Simulation summary

1. Ge(100)-(2×1), with one OH and one H on each dimer, and every OH on the same side of the row, Cl atom (in BCl2; bonded to B; one of 2 alike) of the adsorbed product of the step O-H* + BCl3 → O-BCl2* + HCl, coverage 0.78 per nm²: r2SCAN+rVV10 (remark: the product may have lower forms) d(Cl–B) 1.77 Å, Δz above the uppermost heavy atom of the adsorbate-free surface 2.1 Å